cobalt digermanide (No. 140), (101) surface plane, 7.5 Å film by PBEsol → work function 4.69 eV